DFT results

Calculations on a surface O atom (bonded to Si, and to Si of the adsorbate; 0.4 Å below the adsorbate-free surface's top heavy atom) beside the adsorbed product of the step O-SiMe2(NMe2)* + H2O → O-SiMe2(OH)* + HNMe2 (earlier: SiMe2(NMe2)2 binds at O-H and loses NMe2 as HNMe2) on amorphous SiO2 with 4.1 OH per nm² (coverage 0.69 per nm²) with r2SCAN+rVV10 (remark: one small patch, and a learned potential made the glass; the surface is metastable, as it has a lower form; the product may have lower forms) yield an O-Si bond distance of 1.60 Å and an oxygen–silicon bond distance to the adsorbate of 1.64 Å.